Computed values

Task: estimate the r2SCAN+U+rVV10 result for SnVI4 (No. 12).
Answer: μ_V 2.71 Bohr magnetons